Calculated properties

Q: What does ωB97M-V/SMD//B3LYP-D4 give for the aqueous silicon oxynitride etch step in which water breaks the Si-O bond of the model cluster Si(NHSiH3)(OSiH3)(OH)-OSiH3 with the help of H3PO4 (explicit solvation by 3 further H2O, 1 mol dm⁻³ etchant, by an associative mechanism) (remark: this method missed its lab check; the change with temperature is unreliable)?
A: The free energy of activation ΔG_act (80 °C, max. rise from reactants or any prior minimum) is 91.6 kJ/mol, the decadic logarithm of the Eyring–Polanyi rate per bond in s⁻¹ at 80 °C with etchant at 1 mol dm⁻³ is -0.7, the free energy of activation ΔG_act (160 °C, max. rise from reactants or any prior minimum) is 109.9 kJ/mol and the decadic logarithm of the Eyring–Polanyi rate per bond in s⁻¹ at 160 °C with etchant at 1 mol dm⁻³ is -0.3.

Task: estimate the r2SCAN molecular dynamics result for one impact of a neutral 25 eV Ar atom on amorphous Si3N4 bearing fluorine and NH in a rearranged geometry (incident along the normal, aimed at a point 0.1 Å from the middle of the widest gap between the top atoms, on a line that passes 0.24 Å from H 1.7 Å below the top and 0.37 Å from N 2.5 Å below the top, slab at 0 K, depths below the host's highest atom, negative above it) (remark: one trajectory, not a mean; a learned potential made the glass).
Answer: depth z of the projectile 41.4 fs into the simulation 1.94 Å, depth z of the projectile 57.8 fs into the simulation 2.41 Å, depth z of the projectile 97.6 fs into the simulation 2.30 Å, depth z of the projectile 144.1 fs into the simulation 1.17 Å, depth z of the projectile 184.5 fs into the simulation -0.01 Å and depth z of the projectile 224 fs into the simulation -1.25 Å

Q: What does DFT-LDA give for polar orthorhombic ZrO2 (space group Pca2_1) with 3.12% of the cations replaced by In and 3.12% by Ta (cell and ions relaxed to zero stress, single Zr30InTaO64 SQS cell, single-domain state, 1 along the long axis, 3 along P measured from the fluorite phase) (remark: not checked against measurements)?
A: The d33 is -3.4 pm/V, the d31 is -1.2 pm/V, the d32 is -2.7 pm/V, the d15 is -2.1 pm/V, the d24 is 8.9 pm/V and the d33,f piezo coefficient of a clamped thin film (c-axis direction) is -4.79 pm/V.

Task: estimate the ωB97M-V//ωB97X-D3(BJ) result for gaseous MoCl6 (name: molybdenum hexachloride) (remark: not checked against measurements).
Answer: IP_vert 11.15 eV

Q: What does ωB97X-D3(BJ) give for gaseous CHI3⁻ (doublet, anion of: triiodomethane)?
A: The C Hirshfeld charge is -0.21 e, the H Hirshfeld charge is 0.03 e, the least positive Hirshfeld charge at a single I center is -0.54 e, the maximum Hirshfeld atomic charge q_max(I) is -0.14 e, the Hirshfeld spin population on the C atom is 0.40 and the Hirshfeld spin population on the H atom is 0.02.

Q: What does ωB97M-V//ωB97X-D3(BJ) give for gaseous EtCOMe (name: 2-butanone)?
A: The O 2p contribution to the hole orbital after ionisation without geometry relaxation is 69 %, the C 2p contribution to the hole orbital after ionisation without geometry relaxation is 25 % and the RMS radius of the orbital vacated by vertical ionization is 1.4 Å.

Task: estimate the DD-RSH-CAM result for a Cl atom occupying an O lattice site (ClO) in rhombohedral LaAlO3 [R-3c] (remark: a further charge may be stable; this method missed its lab check).
Answer: most positive stable charge state 1 e and lowest stable charge state q 0.00 e

Q: What does LAK on r2SCAN geometries give for an O atom (bonded to 2 Ga and 2 Zn; 2.80 Å from the defect) at an O vacancy holding two H (charge 0; as two H on metals; the missing O was bonded to 1 Ga and 3 Zn; nearest metals Ga at 1.9 Å, Zn at 2.0 Å, Zn at 2.0 Å, Zn at 2.3 Å and Ga at 3.4 Å) in amorphous In-Ga-Zn oxide (In:Ga:Zn = 1:3:6) (remark: such values missed their lab check; a learned potential made the glass; the sign means little, as η is near 1)?
A: The NQCC C_Q for ¹⁷O is -2.62 MHz.

Q: What does scalar-relativistic PBE0 give for an isolated pair of neutral As and Ag atoms (lowest electronic state found, classical scattering by the repulsive part of the potential, by centre-of-mass energy) (remark: not checked against measurements)?
A: The diffusion cross section at 100 eV is 4.47 Å², the diffusion cross section at 300 eV is 2.91 Å², the diffusion cross section at 1000 eV is 1.60 Å² and the diffusion cross section at 3000 eV is 0.840 Å².

Task: estimate the PBE0-D3(BJ)//ωB97X-D3(BJ) result for the reaction CoFCl(g) + e⁻ → CoCl⁺(g) + F⁻(g) + e⁻ (remark: not checked against measurements).
Answer: minimum energy thermochemically required for the reaction at 0 K 10.39 eV

Task: estimate the ωB97M-V//ωB97X-D3(BJ) result for gaseous MoCp(CO)3 (name: tricarbonyl(cyclopentadienyl)molybdenum) (remark: not checked against measurements; may be wrong, to judge by measurements).
Answer: adiabatic electron affinity 2.32 eV

Q: What does rev-vdW-DF2 give for the reaction Pt(MeCp)(CH3)3* + H* → Pt(CH3)3* + MeCpH* on Si-terminated PtSi(011) (axes b < a < c) (MeCpH: 1-methylcyclopentadiene) (remark: this method missed its lab check; the saddle is only one stage's, and another may be higher; a much lower path may exist; DFT didn't follow the whole path)?
A: The activation barrier with respect to the separately adsorbed reactants is 1.44 eV.

Q: What does harmonic transition-state theory on rev-vdW-DF2 give for the reaction HCN* → CN* + H* on N-terminated ε-TaN(10-11) (remark: this method missed its lab check on barriers)?
A: The 200 °C forward rate constant, log10(k/s⁻¹) is 3.4, the 300 °C forward rate constant, log10(k/s⁻¹) is 5.2, the 400 °C forward rate constant, log10(k/s⁻¹) is 6.4, the log10 of the reverse rate constant in s⁻¹ at 300 °C, per site at unit coverages is 4.1 and the log10 of the probability of reaction per surface impingement from the gas at 300 °C is 0.0.

Task: estimate the ωB97M-V//ωB97X-D3(BJ) result for the gas-phase dissociation Se(SiMe3)F → SeF + SiMe3 (remark: not checked against measurements).
Answer: energy required to break the bond at T = 0 K 3.39 eV

Task: estimate the DFT-LDA result for TiO2:Al (rutile, 2 Al_Ti + 1 V_O in 16 f.u.) (lowest-energy configuration found, (001) film under +2% biaxial strain, space group Cm, ideal rutile axes with a ≤ b) (remark: not checked against measurements; the rutile cell can't hold a distortion that may lower it).
Answer: a 4.627 Å, b 4.627 Å, c lattice parameter 2.878 Å, cell volume per formula unit 30.80 Å3 and max. cell-angle deviation from 90° 1.1 deg

Q: What does r2SCAN on r2SCAN+rVV10 geometries give for a C atom (in C6H13S; bonded to 2 H, C and S) of reacted HexSH (split into C6H13S (on Ru) and H (on Ru)) on bare Ru(0001) (coverage 0.99 per nm²) (remark: other products may be lower)?
A: The ground-state Bader charge of C is -0.11 e, the Bader atomic charge q(C) in the core-hole final state, hole charge counted is -1.06 e and the Bader electron gain ΔN of the adsorbate in response to core ionization (overestimates the transferred charge) is 0.72.